vacant O site near the boundary between non-crystalline Al2O3 and non-crystalline InGaZn4O7, site in the amorphous InGaZn4O7 film, 0.2 Å off interface 2, bonds to 1 aluminum, 1 indium and 1 zinc / hybrid DFT (HSE06) (remark: one site in one model; shallow levels aren't counted; a lower structure may be missing) / stable charge with the Fermi level at the VBM of amorphous InGaZn4O7 2 e / stable charge with the Fermi level at the CBM of amorphous InGaZn4O7 0.00 e
oxygen-vacancy–nitrogen complex near the interface of an amorphous HfO2 film on amorphous InGaZn4O7, 1.8 Å deep in a-InGaZn4O7, measured from interface 1 / HISS (remark: one site in one model; shallow levels aren't counted; includes a wider rearrangement of the stack; its depth differs with its charge) / stable charge with the Fermi level at the VBM of amorphous InGaZn4O7 4 e / stable charge with the Fermi level at the CBM of amorphous InGaZn4O7 -1 e